{"compound": "Ca2Pd2In", "space_group": "Immm, orthorhombic", "method": "vdW-DF-C09", "remark": "doubtful: it includes the strain energy of another functional's geometry", "ΔHf [eV atom⁻¹]": -0.7}
{"compound": "LuScNi2Al4", "space_group": "Amm2, orthorhombic", "system": "superlattice period 1 + 1", "method": "SevenNet-l3i5 (machine-learned potential)", "θD from elastic constants [K]": 338.7}
{"compound": "MgCo2Zn3SnSi", "space_group": "P3m1, trigonal", "system": "superlattice period 1 + 1", "method": "SCAN", "electronic DOS in a window of about ±0.4 eV centered on the Fermi energy [states/eV per atom]": 0.397}
{"compound": "TaNbRu2Co2Al2", "space_group": "P-4m2, tetragonal", "system": "superlattice period 1 + 1", "method": "PBEsol", "calculated energy gap [eV]": 0.0}